| crystal | space group | case | functional | remark | heat of formation [eV/atom] | lab value |
|---|---|---|---|---|---|---|
| rhombohedral Hf₃Si₃N₈ | R3 | - | PET-OMat-S+D3(BJ) (machine-learned potential) | - | -1.32 | - |
| tetragonal Cu₂Cr₂PAs | P4mm | - | DFT (PBEsol) | - | -0.09 | - |
| monoclinic MgZn₂O₃ | C2 | - | SevenNet-l3i5 (machine-learned potential) | - | -1.83 | - |
| monoclinic Y₂HfSiO₇ | Cm | - | PW91 | doubtful: it includes the strain energy of another functional's geometry | -3.46 | - |
| trigonal Mg₃Zn₅O₈ | P3m1 | P3m1 order with 38% unlike pairs | DFT (PBE) | doubtful: it includes the strain energy of another functional's geometry | -1.84 | - |
| gallium(III) phosphide | - | - | DFT-LDA | - | -0.42 | formation enthalpy = -103.8 kJ/mol, or -0.5379 eV/atom (from red phosphorus) |
| Ni3Cu3Sn2 | R-3m | - | PW91 | - | 0.00 | - |
| monoclinic MgCdSn₂O₄ | Pm | - | r²SCAN+D3(BJ) | doubtful: it includes the strain energy of another functional's geometry | -1.66 | - |